Computed values

At the RPBE level, diffusion of Ni-site Al via Ni vacancies in Ni (path: the lowest for long-range travel) (remark: a rival form or path lies close; this method missed its lab check) shows a migration barrier at a hydrostatic volumetric strain of -1.5% of 1.114 eV, a migration barrier at a hydrostatic volumetric strain of +1.5% of 1.050 eV, a minimum hopping barrier among orientations at ε_biaxial = -2% in the (111) plane of 1.123 eV, a minimum hopping barrier among orientations at ε_biaxial = +2% in the (111) plane of 1.022 eV, a migration energy at -1% strain under uniaxial stress along [100], most favorable orientation of 1.047 eV and a migration energy at +1% strain under uniaxial stress along [100], most favorable orientation of 1.013 eV. At the r2SCAN meta-GGA level, interstitial Mn (Mnᵢ) diffusion in 4H-CSi (path: the lowest for long-range travel within one plane, charge +2) (remark: the supercell may bias an open shell's anisotropy; not checked against measurements) shows a migration barrier at a hydrostatic volumetric strain of -1.5% of 2.410 eV, a migration barrier at a hydrostatic volumetric strain of +1.5% of 2.320 eV, a diffusion barrier at -2% equibiaxial strain in the (001) plane of 2.224 eV, a diffusion barrier at +2% equibiaxial strain in the (001) plane of 2.473 eV, a migration energy at -1% strain under uniaxial stress along [100], most favorable orientation of 2.311 eV and a migration energy at +1% strain under uniaxial stress along [100], most favorable orientation of 2.373 eV.